First-principles data

## a-InGaZnO4 at a low density of 4.75 g/cm³, Zn atom (bonded to 4 O; 3.69 Å from the defect) at interstitial H (charge +1; as a hydroxyl; nearest metals In at 2.6 Å, In at 2.6 Å, Zn at 3.7 Å, Zn at 3.7 Å and Zn at 3.8 Å)
DFT-r2SCAN results
remark: such values missed their lab check; a learned potential made the glass
nuclear quadrupole coupling constant C_Q of ⁶⁷Zn: 23.5 MHz
EFG tensor asymmetry: 0.14

## amorphous multicomponent oxide with In, Ga and Zn cations in a mole ratio of 3:1:2, Zn atom (bonded to 4 O; 3.46 Å from the defect) at an O vacancy holding one H (charge +1; as H on metal; the missing O was bonded to 2 In and 2 Zn; nearest metals Zn at 1.9 Å, In at 2.1 Å, In at 2.9 Å, Zn at 3.1 Å and Ga at 3.1 Å)
HSE06 on r²SCAN geometries results
remark: such values missed their lab check; a learned potential made the glass
nuclear quadrupole coupling constant C_Q of ⁶⁷Zn: -11.1 MHz

## amorphous indium zinc oxide with an atomic In:Zn ratio of 1:2, Zn atom (bonded to 4 O at 1.94 to 2.03 Å) (the lower in coupling of 2 such), defect-free quenched configuration #2
DFT-r2SCAN results
remark: such values missed their lab check; a learned potential made the glass
nuclear quadrupole coupling constant C_Q of ⁶⁷Zn: -12.8 MHz
EFG tensor asymmetry: 0.64

## amorphous indium zinc oxide with an atomic In:Zn ratio of 1:3, Zn atom (bonded to 4 O; 3.40 Å from the defect) (the lower in coupling of 2 such) at an O vacancy (charge 0; the missing O was bonded to 1 In and 3 Zn; nearest metals Zn at 1.6 Å, Zn at 1.8 Å, In at 1.9 Å, Zn at 3.1 Å and Zn at 3.2 Å)
HSE06 on r²SCAN geometries results
remark: such values missed their lab check; a learned potential made the glass; it may ionize in a larger cell
nuclear quadrupole coupling constant C_Q of ⁶⁷Zn: 16.9 MHz

## amorphous In-Ga-Zn oxide (In:Ga:Zn = 2:2:1), Zn atom (neighbours O at 1.91, 1.97, 2.00 and 2.07 Å; nearest metal Ga at 3.11 Å; 2.37 Å from the defect) at interstitial H (charge +1; as a hydroxyl; nearest metals Zn at 2.4 Å, Zn at 2.4 Å, In at 2.7 Å, In at 3.4 Å and Ga at 3.5 Å)
LAK on r²SCAN geometries results
remark: such values missed their lab check; a learned potential made the glass
nuclear quadrupole coupling constant C_Q of ⁶⁷Zn: -16.3 MHz
EFG tensor asymmetry: 0.61

## amorphous Ga-Zn oxide (Ga:Zn = 1:2), Zn atom (bonded to 4 O; 3.10 Å from the defect) at interstitial H (charge -1; as H on metal; nearest metals Zn at 1.7 Å, Zn at 1.7 Å, Zn at 2.8 Å, Ga at 2.8 Å and Zn at 3.1 Å)
HSE06 on r²SCAN geometries results
remark: such values missed their lab check; a learned potential made the glass; usually not the lowest form at this charge
nuclear quadrupole coupling constant C_Q of ⁶⁷Zn: -25.4 MHz

## amorphous multicomponent oxide with In, Ga and Zn cations in a mole ratio of 1:1:2, Zn atom (bonded to 4 O; 3.85 Å from the defect) at interstitial H (charge -1; as H on metal; nearest metals Zn at 1.7 Å, Zn at 1.9 Å, In at 2.2 Å, Zn at 2.7 Å and Ga at 3.5 Å)
DFT-r2SCAN results
remark: such values missed their lab check; a learned potential made the glass; usually not the lowest form at this charge; the sign means little, as η is near 1
nuclear quadrupole coupling constant C_Q of ⁶⁷Zn: 29.0 MHz
EFG tensor asymmetry: 1

## amorphous In-Ga-Zn oxide (In:Ga:Zn = 1:1:4), Zn atom (bonded to 4 O at 1.93 to 2.00 Å), defect-free, quenched sample 4
r²SCAN with semicore states results
remark: such values missed their lab check; a learned potential made the glass; the sign means little, as η is near 1
nuclear quadrupole coupling constant C_Q of ⁶⁷Zn: -9.9 MHz